First-principles data

crystal  symmetry  system  theory  remark  surface formation energy [J m⁻²]
Sr2Mg3ZnP4  C2/m  (201) surface  r2SCAN  -  0.77
NiRuSbO$_6$(021) slab  Cmmm  -  r2SCAN+U  may be polar  1.37
silver orthovanadate (Ag$_3$VO$_4$)  Pmn2$_1$  (010) surface plane  r2SCAN  -  0.33
Cu4I3Br  Pm  (001) surface  r2SCAN  -  0.03
Ca$_3$YAlTi$_3$O$_{12}$(1$\bar{1}$1) slab  P1  -  r2SCAN  -  1.43
Ti$_3$Nb$_2$Fe$_3$Ru$_2$Sb$_5$(101) slab  Imm2  -  PBEsol  -  1.75
LuTaRu$_4$Sn$_2$(11$\bar{2}$0) slab  R$\bar{3}$m  -  r2SCAN  -  2.07
TeO2F2  I41md  (001) surface  r2SCAN  may be polar  0.77
TiMnFe$_4$(311) slab  F$\bar{4}$3m  -  r2SCAN  -  2.28
CsCuHfS3  Pnma  (100) surface  r2SCAN  -  0.29
Fe3Ge  Pm-3m  (211) surface  r2SCAN  -  1.99
LiGeTe$_2$(100) slab  P2/m  -  r2SCAN+rVV10  -  0.33
Th$_4$CoPd$_{14}$In(201) slab  C2/m  -  PBEsol  -  1.62
Sc$_2$Pd$_3$PtGa$_2$(10$\bar{1}$2) slab  P3m1  -  r2SCAN  -  1.43
FeNiSbAs(011) slab  P2$_1$/m  -  r2SCAN  -  0.83
RuSb2O6  P42/mnm  (001) surface  r2SCAN  -  0.70